TaWMoN3 (R3) by MACE-MPA-0 (machine-learned potential) (remark: without LO-TO splitting) => highest phonon wavenumber at q = 0 (without LO–TO splitting) 579 cm⁻¹
C8H6S2 (P2_1/c), +2.4% shear strain between [001] and [010] by rVV10 (remark: without LO-TO splitting) => highest phonon wavenumber at q = 0 (without LO–TO splitting) 3166 cm⁻¹
LiY2RuO6 (C2/m) by SevenNet-l3i5 (machine-learned potential) (remark: without LO-TO splitting) => highest phonon wavenumber at q = 0 (without LO–TO splitting) 667 cm⁻¹
Rb4AgH5 (R-3m) by SevenNet-0 (machine-learned potential) (remark: without LO-TO splitting) => highest phonon wavenumber at q = 0 (without LO–TO splitting) 704 cm⁻¹
Hg2Mg4SeTe5 (P3m1) by PET-OMAD-S+D3(BJ) (machine-learned potential) (remark: without LO-TO splitting) => highest phonon wavenumber at q = 0 (without LO–TO splitting) 302 cm⁻¹
Re3P (I-4) by SevenNet-l3i5 (machine-learned potential) (remark: without LO-TO splitting) => highest phonon wavenumber at q = 0 (without LO–TO splitting) 423 cm⁻¹
Ni3Au6Sn2Bi (P3m1) by SevenNet-l3i5 (machine-learned potential) (remark: without LO-TO splitting) => highest phonon wavenumber at q = 0 (without LO–TO splitting) 198 cm⁻¹
YPb3 (Pm-3m) by r²SCAN (remark: without LO-TO splitting) => highest phonon wavenumber at q = 0 (without LO–TO splitting) 119 cm⁻¹